At the RPBE//rev-vdW-DF2 level, bond cleavage in Mo(NH2)* yielding Mo(NH)* and H* on the Mo/N-terminated (001) facet of β-phase Mo2N shows an activation energy from the adsorbed reactant of 1.27 eV.
At the PBE0-D3(BJ)//ωB97X-D3(BJ) level, the post-reactive complex for RhCl(CO)2 + SiH2Cl2 → RhH(CO)2 + SiHCl3 (ligand exchange, gas phase) (spin multiplicity 1) (remark: not checked against measurements) shows a ΔH(298 K) relative to separated reactants of -107.9 kJ/mol.
According to HSE06 + Boltzmann transport with a constant mean free path, BaRh3Pb6 in Cmcm (r2SCAN structure, axes c < a < b) (remark: the same calculation in r2SCAN missed its lab check; the mean Hall coefficient's sign depends on the scattering that is assumed; so anisotropic that a polycrystal's value can lie far from the mean) has a 295 K Hall concentration (unsigned, from the mean Hall coefficient) of 1.92 ×10²² cm⁻³ and a Hall mobility at 295 K normalized to a 1 nm mean free path of 1.25 cm² V⁻¹ s⁻¹.
At the PBEsol level, randomly placed Ni vacancies in Ni5Al3 in Cmmm (6.2 per 100 lattice sites, or 10% of the Ni sites) (remark: a cell changed shape, which a film might not allow) shows an electronic density of states at the Fermi energy, N(E_F) of 0.48 states/(eV atom).
At the B2GP-PLYP-D3(BJ)//ωB97X-D3(BJ) level, the CFI⁻ + H dissociation channel of electron attachment to an isolated CHFI molecule (remark: not checked against measurements) shows a thermodynamic threshold (T = 0 K) of 1.76 eV.
According to DD-r2SCAN, a vacancy of Si next to interstitial H in diamond cubic Si in Fd-3m (in its lowest form at each charge) (remark: the spin is unsure) has a min eig(P_ij), elastic dipole tensor, q = -1, E_F − E_VBM = 0 (positive for expansion) of -7.0 eV, a second-largest principal value of the elastic dipole tensor P_ij at q = -1 with the Fermi level at the valence band edge (positive sign for expansion) of -7.0 eV and a largest principal value of the elastic dipole tensor in charge state -1 with the Fermi level at the VBM (positive for lattice expansion) of 0.8 eV.
At the r²SCAN level, the H_i–O_i complex in alpha-quartz silicon(IV) oxide (charge 0, C1 symmetry, local vibrational mode: the highest of 2, mainly a stretch of O-H) shows a kinetic energy distribution (KED) fraction for the H atom in the defect of 0.94, a kinetic energy distribution (KED) fraction for the O atom in the defect of 0.06 and a tilt of the defect H atom's oscillation direction away from the c-axis of 78 °.
According to ωB97M-V/SMD//B3LYP-D4, the fifth intermediate in the aqueous cleavage of the Si-N bond of Si(NHSiH3)2(NH2)-NH2 (a cluster model of silicon nitride) by water (helped by H2PO4⁻) (3 further explicit waters, etchant at 1 mol/L, associative path; at this point: adduct) has a Si-N WBO (bond to leaving group) of 0.42, a central Si atomic charge (IAO) of 1.73 e, an IAO partial charge of the leaving nitrogen atom of -0.75 e and a Wiberg bond index of the newly formed Si–O bond of 0.74.
At the HSE06 (partly with r2SCAN force constants) + T-matrix and Boltzmann transport level, C_N in c-boron nitride (defects of charge -1, ignoring scattering from mobile carriers) (remark: the same calculation in r2SCAN missed its lab check on dopants that give free carriers; the defect's scattering is probably a little low) shows a κ_lat(300 K) at a defect concentration of 1×10¹⁷ cm⁻³ of 905 W/m-K, a κ_L at room temperature with 1 × 10¹⁸ defects/cm³ of 905 W/m-K, a k_L (300 K, defect conc. 1e19 cm⁻³) of 903 W/m-K, a κ_L at room temperature with 1 × 10²⁰ defects/cm³ of 888 W/m-K and a phonon thermal conductivity at room temperature and a defect density of 1 × 10²¹ cm⁻³ of 782 W/m-K.
According to r²SCAN, an H atom (of a hydroxyl; nearest O at 0.997 and 1.67 Å; its O has In at 2.27 Å (which has 5 O), In at 2.31 Å (6 O), In at 2.31 Å (5 O)) at interstitial H (charge -1; as a hydroxyl; nearest metals In at 2.6 Å, In at 2.6 Å, Ga at 2.7 Å, Ga at 2.8 Å and In at 2.8 Å) in low-density a-InGaZnO4 model with ρ = 5.24 g·cm⁻³ (remark: such values missed their lab check, which had only other elements; a learned potential made the glass; metals trap two of the electrons, and in HSE06 such forms are almost never as stable as charge +1) has a ²H quadrupole coupling constant C_Q of 0.201 MHz and a quadrupolar asymmetry of 0.03.
At the r2SCAN on r2SCAN+rVV10 geometries level, a surface Cu atom (bonded to 9 Cu, and to P of the adsorbate; 0.1 Å below the adsorbate-free surface's top heavy atom; one of 2 alike) beside reacted PCl3 (split into P (on Cu) and 3 × Cl (on Cu)) on clean Cu(111) (adsorbed at an areal density of 1.14/nm²) (remark: other products may be lower) shows a Bader charge on Cu in the ground state of 0.00 e, a final-state partial charge on Cu from Bader analysis, including the charge of the core hole of 0.50 e and a peak-to-peak variation of the initial-state copper 2p3/2 shift among like atoms of 0.09 eV.
According to r2SCAN+rVV10, the perovskite phase of SrHfO3 (Pnma phase, (001) film biaxially strained by +2%, pseudocubic setting with a ≤ b) (remark: not checked against measurements) has an a of 4.157 Å, a unit-cell dimension b of 4.157 Å, a unit-cell dimension c of 4.026 Å, a volume per f.u. of 69.56 Å3 and an average M–X–M angle between connected octahedra of 158.6 °.